According to r2SCAN, B-type Sc2O3 in C2/m has a highest phonon frequency ω_max of 738 cm-1, a zone-center wavenumber ν_LO of the highest longitudinal mode of 738 cm-1, an average phonon frequency ⟨ω⟩ of 370 cm-1, a Θ_D from the first moment of the phonon DOS of 710 K, a maximum phonon gap width Δω_max of 0 cm-1 and a zero-point energy of 68.9 meV atom⁻¹.
At the r²SCAN+rVV10 level, SrBiCuSe3 in #11 shows a highest phonon frequency ω_max of 195 cm-1, a zone-center wavenumber ν_LO of the highest longitudinal mode of 195 cm-1, an average phonon frequency ⟨ω⟩ of 110 cm-1, a Θ_D from the first moment of the phonon DOS of 211 K, a maximum phonon gap width Δω_max of 0 cm-1 and a zero-point energy of 20.5 meV atom⁻¹.